PET-MAD-S 1.6 (machine-learned potential) predicts that PdNiAs (P-62m) (uniaxial [11-20] strain of +2.4%) has an energy difference ΔE with respect to the unstrained lattice of 2.440 meV/atom and a uniaxial tensile stress (negative in compression) of 2.348 GPa.